Computed values

ordered SnS0.25Se0.5Te0.25 [C2/m] was studied in HSE06 hybrid DFT, where its computed VBM–CBM gap equals 0.00 eV.

Zr2PdNiCu2In2 [P-4m2] was studied in DFT-LDA, where its DOS within ~0.2 eV of E_F equals 0.429 states/eV per atom.

Within DFT-LDA, CoNiZn2 [P4/mmm] (remark: doubtful: it includes the strain energy of another functional's geometry) is found to have a formation enthalpy of -0.16 eV/atom.

ordered SrCo3Al0.5Ga1.5 [P-6m2] was studied in SevenNet-0 (machine-learned potential), where its formation enthalpy equals -0.20 eV/atom.

Within HISS, ZrTiBSe [P-6m2] (constrained to the ZrTiCSe lattice) is found to have a DOS within ~0.2 eV of E_F of 0.357 states/eV per atom.

Hf2Zr2CN3 [P4mm] was studied in DFT (PBEsol), where its elastic stiffness constant C33 equals 584.0 GPa, its elastic stiffness constant C44 equals 142.9 GPa, its polycrystalline Poisson's ratio ν (Hill average) equals 0.231, its longitudinal acoustic velocity (polycrystalline average) equals 6.926 km/s, its polycrystalline transverse sound velocity equals 4.095 km/s and its Debye temperature from elastic constants equals 592.6 K.

Within r2SCAN meta-GGA, zinc-blende BeS [F-43m] (-2% uniaxial deformation along [110]) is found to have a calculated density of 2.387 g/cm3, an avg. NN distance r_NN of 2.093 Å, a shortest Be nearest-neighbour distance of 2.093 Å, a longest Be–neighbour distance in the first coordination sphere of 2.110 Å and an average lateral strain of 0.394 %. In experiments on unstrained BeS (ZnS type, F-43m), the density is 2.36 g/cm³.

Within BLYP+SOC, FeNi5 [P4/mmm] is found to have a net magnetic moment μ of 0.92 μ_B/atom.